[r²SCAN ΔSCF on r²SCAN+rVV10 geometries] clean h-La2O3(0001) surface, surface O atom (bonded to 4 La; 1.3 Å below the adsorbate-free surface's top heavy atom; one of 2 alike) beside reacted Si2Cl6 (split into Cl4Si2 (on La and O) and 2 × Cl (on La)), at a coverage of 0.83/nm² (remark: its lab check passed, but had no case like this; the substrate's O line converged slowly; other products may be lower; a little less sure, as it converged slowly): O 1s binding energy shift relative to the substrate peak = -0.23 eV, final-state term of ΔEB(O 1s) relative to the substrate peak = 0.13 eV